We ran r²SCAN+rVV10 on AgHgPaBr6 (space group P-31c) and found that its principal EFG component Vzz at the Hg site is -2.73 ×10²¹ V/m², its EFG asymmetry (Hg) is 0.00, its abs(CQ) for Hg is 25.6 MHz and its highest ν_NQR(Hg) is 12.8 MHz.
We ran evGW0 on beta-AgI (space group P63mc) (on the r2SCAN+rVV10 structure) and found that its calculated min. direct gap is 3.37 eV. Experimentally, AgI (P63mc) has a band gap of 2.8 eV (wurtzite, 300 K).
We ran r²SCAN with HSE06 band edges on interstitial Mg in MgBe2S3 (space group Cc) (in the growth that favours it most) (remark: further charges may be stable) and found that its E_form (EF at midgap) is 2.11 eV.
We ran r²SCAN on Ca2NbO4 (space group Pbam, no. 55) and found that its K0 is 143 GPa.